Q: What does r2SCAN+rVV10 give for the (010) surface of ZnSnAsP (Cc)?
A: The IP is 5.22 eV.

Task: estimate the r2SCAN result for fresnoite-type Ba$_{2}$VSi$_{2}$O$_{8}$.
Answer: calculated bandgap energy 1.88 eV

Task: estimate the the RPA on formation and cohesion (on r2SCAN's orbitals) result for CaRh$_{6}$Si$_{3}$As (No. 187) (remark: from grey As).
Answer: ΔE$_{f}$^RPA -0.77 eV per atom

Task: estimate the BEEF-vdW result for PrNiHg (No. 63) (compare: mixture).
Answer: BEEF-vdW formation energy -0.341 eV per atom, BEEF-vdW ensemble spread in E$_{form}$ 0.164 eV per atom, spread in the energy relative to the mixture of competing phases 33 meV/atom and share of ensemble functionals that energetically favor it over the mixture of competing phases 78 %